Simulation summary

r2SCAN meta-GGA run on zinc-blende ZnSe (F-43m), Li on Zn's site next to a vacancy of Se, in its lowest form at each charge (remark: not checked against measurements) finished: lowest principal value of the elastic dipole (positive if it expands the crystal) (charge +1, Fermi level at the valence band top) = 5.5 eV, middle principal value of the elastic dipole (positive if it expands the crystal) (charge +1, Fermi level at the valence band top) = 7.9 eV, highest principal value of the elastic dipole (positive if it expands the crystal) (charge +1, Fermi level at the valence band top) = 7.9 eV
r2SCAN meta-GGA run on monoclinic hafnia (P21/c, No. 14), substitutional Sc impurity at the Hf site neighboring a substitutional Si impurity at the Hf site, most favourable atomic arrangement for each defect charge (remark: not checked against measurements) finished: lowest principal value of the elastic dipole (positive if it expands the crystal) (charge -1, Fermi level at the valence band top) = -17.0 eV, middle principal value of the elastic dipole (positive if it expands the crystal) (charge -1, Fermi level at the valence band top) = 3.5 eV, highest principal value of the elastic dipole (positive if it expands the crystal) (charge -1, Fermi level at the valence band top) = 9.4 eV
HSE06 hybrid DFT run on 4H-silicon carbide (P63mc, No. 186), substitutional Be impurity at the Si site neighboring an interstitial H atom, most favourable atomic arrangement for each defect charge (remark: not checked against measurements) finished: lowest principal value of the elastic dipole (positive if it expands the crystal) (charge -1, Fermi level at the valence band top) = -0.6 eV, middle principal value of the elastic dipole (positive if it expands the crystal) (charge -1, Fermi level at the valence band top) = -0.6 eV, highest principal value of the elastic dipole (positive if it expands the crystal) (charge -1, Fermi level at the valence band top) = 13.3 eV
HSE06 hybrid DFT run on wurtzite beryllium oxide, substitutional Zn impurity at the Be site neighboring a vacancy on the Be sublattice, in the lowest-energy configuration along its migration path (remark: a rival form or path lies close; not checked against measurements) finished: lowest principal value of the elastic dipole (positive if it expands the crystal) (charge -2, Fermi level at the valence band top) = 9.8 eV, middle principal value of the elastic dipole (positive if it expands the crystal) (charge -2, Fermi level at the valence band top) = 24.7 eV, highest principal value of the elastic dipole (positive if it expands the crystal) (charge -2, Fermi level at the valence band top) = 25.6 eV